Calculated properties

[optB86b-vdW] potassium niobium sulfide K4Nb2S11 [Pca2_1]: E_form = -0.99 eV/atom
[r2SCAN] chalcopyrite copper gallium disulfide: E_form = -0.71 eV/atom
[r2SCAN+D3] bismuth manganese oxide BiMn2O5 [Pbam]: E_form = -1.91 eV/atom
[r2SCAN0] CsCl-type thallium(I) bromide [Pm-3m]: E_form = -1.02 eV/atom; vs lab value: formation enthalpy -173.2 kJ/mol, or -0.8975 eV/atom (298.15 K)